Within r²SCAN, diffusion of the pair of substitutional Cl and a vacancy on Si sites along the (103)[010] symmetric tilt grain boundary in C11b WSi2 (remark: not checked against measurements) is found to have a segregation energy from the same defect in bulk WSi2 (negative if bound) of -1.64 eV.
A surface O atom (bonded to 3 Al, and to S of the adsorbate; 0.1 Å below the adsorbate-free surface's top heavy atom) beside reacted SF4 (split into F3S (on O) and F (on Al)) on pristine (0001) facet of α-phase Al2O3 (surface concentration Γ = 0.73 nm⁻²) was studied in r²SCAN+rVV10 (remark: other products may be lower), where its shortest bond length O-Al equals 1.79 Å, its longest bond length O-Al equals 1.98 Å and its bond length O-S (to the adsorbate) equals 2.10 Å.
Within PBEsol on rescaled r²SCAN geometries, a freestanding 0.8-nm-thick (100)-oriented thin film of tetragonal copper dialuminide in I4/mcm (8-atomic-layer slab with two Al-terminated surfaces, each cleaved 1.09 Å above the underlying Al layer, top side carrying an ordered N adlayer of 3.5 × 10¹⁴ atoms/cm²) (remark: partly reconstructed from the ideal cut) is found to have a density of states at the Fermi level (per atom of the conductor) of 0.386 states/(eV atom).
A scandium dopant on a molybdenum site (Sc_{Mo}) in tetragonal molybdenum disilicide in I4/mmm (Δμi ≤ 0 and vacancy E_f ≥ 0 as the only bounds on the rich limits, no limits from other compounds) was studied in optB86b-vdW on r²SCAN geometries (remark: not checked against measurements; may not be converged with the cell's size), where its solution energy (Mo-rich, Sc from bulk Sc) equals 1.44 eV and its solution energy (Si-rich, Sc from bulk Sc) equals 0.06 eV.
Within r²SCAN+rVV10//rev-vdW-DF2, the reaction Al(CH3CH(CH2)CH3)3* → Al(CH3CH(CH2)CH3)2* + CH3CH(CH2)CH3* on Al/Ni-terminated NiAl(110) precovered with 1.8 dmap per nm² (1.64 nm² cell, dmap: 1-dimethylamino-2-propoxide) (remark: the same calculation in rev-vdW-DF2 missed its lab check on clean surfaces' barriers; the layer rearranges into a higher form than its reference, and a lower one may exist; the search may have missed a lower arrangement of the layer; it binds differently on the clean surface) is found to have an energy of the transition state less that on the clean surface, both relative to the gas of 1.07 eV.
An O atom (bonded to 2 In and 2 Zn; 2.92 Å from the defect) at an O vacancy holding one H (charge -1; as H on metal; the missing O was bonded to 3 Zn; nearest metals Zn at 1.7 Å, Zn at 1.7 Å, Zn at 2.8 Å, Zn at 3.1 Å and In at 3.1 Å) in a-InZnO (In:Zn = 1:2) was studied in LAK on r²SCAN geometries (remark: such values missed their lab check; a learned potential made the glass; it may ionize in a larger cell; metals trap two of the electrons, and in HSE06 such forms are almost never as stable as charge +1; includes a lasting rearrangement of the glass), where its quadrupole coupling C_Q of ¹⁷O equals -1.86 MHz.
A C atom (in C4H10GaO; bonded to 2 H, C and Ga) of the adsorbed product of the step O-GaEt2* + N2O → O-GaEt(OEt)* + N2 (earlier: GaEt3 binds at O-H and loses Et as C2H6) on hydroxylated β-Ga2O3(010), with 5.8 terminal OH and 5.8 bridging OH per nm² (coverage 0.73 per nm²) was studied in HSE06 ΔSCF on r²SCAN+rVV10 geometries (remark: not checked against measurements; the product may have lower forms), where its core-level C 1s binding-energy shift (relative to C bonded to 2 H, C and Ga in gaseous GaEt3) equals 0.21 eV.
A pair made of a substitutional germanium impurity and a silicon interstitial (Ge_{Si}–Si_{i}) in diamond cubic silicon in Fd-3m (net magnetization 0 μB (q = +2), 1 μB (q = +1)) was studied in HSE06 (remark: one charge is never the lowest (negative U); from an extrapolated curve; such barriers missed their lab check, and real ones can be far lower), where its classical capture barrier from the configuration-coordinate curves (electron capture at charge +2) equals 0.11 eV, its Marcus capture barrier (electron capture at charge +2) equals 0.02 eV and its Marcus capture barrier (hole capture at charge +1) equals 0.17 eV.
Within r²SCAN, bulk CdTe (F-43m) in which 1.56% of the cadmium sites are occupied by sodium (impurity density 2.3×10²⁰ cm⁻³) (regular array of uncharged dopant atoms, r2SCAN+rVV10-optimized cell of the undoped host, spin-orbit effects omitted) (remark: not checked against measurements) is found to have a dopant scattering potential for holes (rms matrix element times cell volume, between states 0.42 Å⁻¹ apart and 0.12 eV from the band edge) of 35 eV Å³.
thermal ALD of CoSi on Co/Si-terminated CoSi(100) from Co(iPr-amd)2, then SiCl4, then H2 (doses: 10 Pa for 2 s then 100 Pa for 10 s then 100 Pa for 10 s, with 5 s purges, iPr-amd: N,N'-diisopropylacetamidinate) was studied in a mean-field microkinetic model on r²SCAN+rVV10//rev-vdW-DF2 (worse than guessing on published processes) (remark: this model missed its lab check; growth from the precursor alone may be false; the precursor already loosens a ligand as it lands; the model has no sink for the precursor's carbon, so any that stays limits growth; no sign that the precursor is stable; the precursor may be bound too weakly, as this method favours another spin; the slab's lower magnetic state isn't used), where its highest temperature of the ALD window (scanned from 50 to 400 °C) equals 400 °C.
A copper dopant on an aluminum site (Cu_{Al}) in rhombohedral lanthanum aluminate (net magnetization 0 μB (q = +2), 1 μB (q = +1)) was studied in HISS + one-dimensional multiphonon theory with HSE06 coupling (remark: the spin is unsure; a lower electronic state was found; such values missed their lab check badly, and real capture can be far faster), where its direct multiphonon capture cross-section at 300 K (hole capture at charge +1) equals 1.2e-18 cm².
The etch step (*N)(*O)2SiF + HF(g) → (*N)(*O)SiF2 + *OH (HF breaking the Si-O back bond) on amorphous Si2N2O with 1.7 NH2, 3.4 OH and 3.4 NH per nm² (at the Si that starts bonded to F at 1.59, O at 1.62, O at 1.62 and N at 1.70 Å, whose 1.62 Å bond breaks, 1.18 nm² cell) was studied in HSE06-D3(BJ)//r²SCAN+rVV10 (remark: one patch of a glass that a learned potential made; one site of one small amorphous model; the surface is metastable, as it has a lower form), where its theoretical gap of the thin slab with its surface states (before the step) equals 5.27 eV, its highest occupied level of the slab (before the step, relative to vacuum) equals -6.69 eV, its lowest unoccupied level of the slab (before the step, relative to vacuum) equals -1.42 eV and its theoretical gap of the thin slab with its surface states (at the transition state) equals 5.32 eV.
Within r²SCAN on r²SCAN+rVV10 geometries, a surface Si atom (bonded to 3 N, and to O of the adsorbate; 0.2 Å below the adsorbate-free surface's top heavy atom) beside reacted iPrOH (split into C3H7O (on Si) and H (on N)) on clean β-Si3N4(0001) slab (surface concentration Γ = 0.67 nm⁻²) (remark: the surface is metastable, as it has a lower form; other products may be lower) is found to have a Bader charge of Si (ground state) of 3.12 e and a Bader charge of Si (with the core hole, counting its charge) of 3.14 e.
Within r²SCAN+rVV10, the reaction NH3 → NH2* + H* (dissociative adsorption) on bare α-quartz SiO2(0001), closed by siloxane bridges (1.44 nm² cell) (remark: another bond may react more easily; may be largely strain) is found to have a length of the new H-O bond in the product of 0.97 Å and a length of the new N-Si bond in the product of 1.77 Å.
Within HSE06, a ruthenium dopant on a titanium site (Ru_{Ti}) in rutile (titanium dioxide) (charge +3, spin 1/2, about Cs symmetry, nucleus: Ti with 6 O at 1.88 to 2.14 Å, 3.68 Å from the atom with the most spin, mean of 4 alike) (remark: hardly checked against measurements for such a metal) is found to have a principal ⁴⁷Ti hyperfine value (smallest in size) of -1.52 MHz, a principal ⁴⁷Ti hyperfine value (middle in size) of -1.56 MHz, a principal ⁴⁷Ti hyperfine value (largest in size) of -2.37 MHz and a core-polarization part of the isotropic ⁴⁷Ti hyperfine coupling of 0.07 MHz.
a single Rh adatom on hydroxylated monoclinic HfO2(-111), with 2.3 terminal OH and 2.3 bridging OH per nm² (no reaction with the surface) was studied in rev-vdW-DF2 (remark: the same calculation in r2SCAN+rVV10 missed its lab check; may include a change of the surface itself), where its binding energy against the free atom (positive if bound) equals 3.05 eV.
Within PBEsol (partly with r²SCAN force constants) + T-matrix and Boltzmann transport, W on Si's site in 3C-SiC in F-43m (neutral, 2 unpaired electrons, 1e20 defects/cm³) (remark: the same calculation in r2SCAN missed its lab check; leaves out scattering by the defect's spin or reorientation; from a small supercell, whose images affect the defect strongly; the force constants are rough; sensitive to a small gap between the defect's levels) is found to have a lattice thermal conductivity at 200 K of 194 W/(m K), a lattice thermal conductivity at 400 K of 137 W/(m K) and a lattice thermal conductivity at 600 K of 104 W/(m K).
Within HSE06-D3//r²SCAN+rVV10, Si2Cl6 on a Si0.5Ge0.5(100) slab with Si-bound OH and Ge-bound H on each dimer, on alternating sides of the row (molecular adsorption, coverage 0.82 nm⁻²) (remark: not checked against measurements; one random arrangement of the alloy) is found to have an adsorption energy (negative if bound) of -0.76 eV.
titanium at a Σ3 (112)[1-10] symmetrical tilt grain boundary in face-centered cubic iridium (taking the place of iridium atoms, 5.52 solute atoms per square nanometre) was studied in PBEsol + SOC + Landauer transport (remark: the same calculation in r2SCAN missed its lab check on pure metals' clean boundaries; the solute hardly binds there; the solute's site lies off the boundary plane; may not be converged), where its specific resistance added to the clean boundary's equals 0.382 fΩ m², its specific resistance equals 0.984 fΩ m², its mean electron reflection probability equals 65.2 % and its Landauer conductance per area equals 0.6625 ×10¹⁵ S/m².
Within r²SCAN with HSE06 band edges, interstitial Ta in HfSiO4 in I41/amd (remark: a lower state may be missing; spin-orbit coupling matters here, and is left out; less sure for a partly filled d or f shell; a charge may not be stable; the host's gap may be too narrow) is found to have a transition level above valence band (+1/0) of 5.16 eV, a transition level below conduction band (+1/0) of 2.09 eV, a transition level above valence band (0/-1) of 5.27 eV and a transition level below conduction band (0/-1) of 1.97 eV.
Within rev-vdW-DF2, an ordered monolayer of the alkyne C8H6 (R-C≡CH → RCC* + ½ H2, R = phenyl) on bare Au(111) (remark: not checked against measurements; without the herringbone reconstruction; a small difference, which magnifies errors) is found to have a reaction energy per added molecule (on going from 3.43 to 3.92 per nm², negative if favourable) of -0.1 eV and a reaction energy per added molecule (on going from 3.92 to 4.58 per nm², negative if favourable) of -0.6 eV.
Within transition-state theory on r²SCAN+rVV10, the reaction GaCH3(g) + H* → GaH(CH3)* (insertion in a surface bond) at a surface Ge atom on H-covered Ge(111) (1.25 nm² supercell) (remark: not checked against measurements) is found to have a log10 of the rate of crossing the barrier in s⁻¹ (from the gas at 1 Torr, per free site, 300 °C) of 0.6, a log10 of the rate of crossing the barrier in s⁻¹ (from the gas at 1 Torr, per free site, 400 °C) of 0.9, a log10 of the rate of crossing the barrier in s⁻¹ (from the gas at 1 Torr, per free site, 500 °C) of 1.1, a log10 of the rate constant of crossing the barrier in s⁻¹ (from the adsorbed state, 300 °C) of 8.3, a log10 of the rate constant of crossing the barrier in s⁻¹ (from the adsorbed state, 400 °C) of 8.8 and a log10 of the rate constant of crossing the barrier in s⁻¹ (from the adsorbed state, 500 °C) of 9.2.
Within LAK on r²SCAN geometries, an In atom (bonded to 6 O; 3.99 Å from the defect) at an O vacancy with one H 4.1 Å away (charge +1; as H on metal; the missing O was bonded to 4 In; the metals nearest to the vacant site are In at 2.2 Å, In at 2.3 Å, In at 2.5 Å, In at 2.7 Å and Zn at 2.9 Å) in a-InZnO (In:Zn = 5:1) (remark: such values missed their lab check, which had only other elements; a learned potential made the glass) is found to have a quadrupole coupling C_Q of ¹¹⁵In of -102 MHz.
A periodically ordered alloy containing 1 B_Ga per 8 Ga lattice sites in gallium nitride in P6_3mc (wurtzite-type, uncharged Ga7BN8 cell in space group P3m1, [0001] tensile loading with all other stresses relaxed to zero) was studied in r²SCAN, where its true tensile stress (at 8.4% tensile strain) equals 25.5 GPa, its true tensile stress (at 8.8% tensile strain) equals 24.2 GPa and its true tensile stress (at 10% tensile strain) equals 20.6 GPa.
Within HSE06-D3(BJ)//r²SCAN+rVV10, the reaction O-InEt2* + H2O → O-InEt(OH)* + C2H6 (co-reactant's ligand exchange; following O-H* + InEt3 → O-InEt2* + C2H6; the grafted In is bonded to two O of the surface) on amorphous InGaZnO4 surface with 6.9 OH groups per square nanometer (cell area 1.16 nm²) (remark: one patch of a glass that a learned potential made; other bonds change too) is found to have a theoretical gap of the thin slab with its surface states (at the transition state) of 3.21 eV, a theoretical gap of the thin slab with its surface states (after the step, with any gaseous product gone) of 3.11 eV, a highest occupied level of the slab (after the step, with any gaseous product gone, relative to vacuum) of -5.97 eV and a lowest unoccupied level of the slab (after the step, with any gaseous product gone, relative to vacuum) of -2.85 eV.
Within LAK on r²SCAN geometries, an O atom (bonded to 2 In and 2 Ga; 2.89 Å from the defect) at interstitial H (charge -1; as H on metal; nearest metals In at 1.8 Å, In at 2.2 Å, In at 2.8 Å, Ga at 3.6 Å and In at 3.6 Å) in amorphous In-Ga-Zn-O (In:Ga:Zn = 3:1:1) (remark: such values missed their lab check; a learned potential made the glass; the structure isn't a minimum in HSE06; usually not the lowest form at this charge; includes a lasting rearrangement of the glass) is found to have a quadrupole coupling C_Q of ¹⁷O of 1.58 MHz.
Within transition-state theory with Eckart tunneling on CCSD(T)//ωB97X-D3(BJ), the gas-phase abstraction SiF4 + GeH3 → SiF3 + GeH3F (remark: this method's rates of abstraction were about tenfold off measurements; its basis overbinds saddles with such heavy atoms, so the barrier is probably too low) is found to have a log10 of the rate constant in cm³ molecule⁻¹ s⁻¹ (100 °C, high-pressure limit) of -38.3, a log10 of the rate constant in cm³ molecule⁻¹ s⁻¹ (200 °C, high-pressure limit) of -32.9, a log10 of the rate constant in cm³ molecule⁻¹ s⁻¹ (300 °C, high-pressure limit) of -29.3 and a log10 of the rate constant in cm³ molecule⁻¹ s⁻¹ (400 °C, high-pressure limit) of -26.7.
A surface Zr atom (bonded to 6 O and H; 1.3 Å below the adsorbate-free surface's top heavy atom) beside intact adsorbed SiH2I2 on hydroxylated monoclinic ZrO2(-111), with 4.5 bridging OH per nm² (coverage 0.75 per nm²) was studied in PBEsol ΔSCF on r²SCAN+rVV10 geometries (remark: its lab check passed, but had no case like this; its calibration, in a metal, may not carry over; at best metastable, as a reacted form is lower; a bond of the surface opens; less sure for a transition metal in a compound), where its core-level Zr 3d5/2 binding energy (from the vacuum level of the adsorbate-free surface, calibrated to one measured line) equals 185.91 eV.
The reaction Hf(tfac)2* + 2 F* → Hf vacancy + HfF2(tfac)2(g) (tfac = trifluoroacetylacetonate) at a top Hf atom (originally bonded to 6 F) on (100) HfF4 (1.52 nm² supercell) was studied in r²SCAN+rVV10 (remark: not checked against measurements; a state may be metastable), where its desorption energy of the etch product equals 4.19 eV.
A zirconium dopant on a magnesium site (Zr_{Mg}) in cubic ordered Mg0.25Zn0.75Se in P-43m (ordered alloy) was studied in r²SCAN with HSE06 band edges (remark: such peaks were too low in GaN), where its emission peak if radiative (hole capture at charge +1) equals 1.24 eV.
Within ωB97M-V//r²SCAN+rVV10, the ligand transfer F* + SiCl(CH3)3 → Cl* + SiF(CH3)3, which hands Cl to a top Mg atom (originally bonded to 5 F) on (110) MgF2 (1.58 nm² supercell) (remark: not checked against measurements; the ligand ends on another atom) is found to have a reaction energy (from the separated reactants to the separated products) of -0.06 eV and a desorption energy of the gaseous product of 0.65 eV.
Within r²SCAN+rVV10, the removal of one surface atom as Zr(g) on clean ZrN(100) surface after uptake of 7.2 H atoms/nm² (0.84 nm² supercell) (remark: not checked against measurements; a rebuilt layer, which a real surface needn't reach; an upper bound) is found to have a removal energy (at the easiest site found, with any ligands taken from the surface) of 8.67 eV.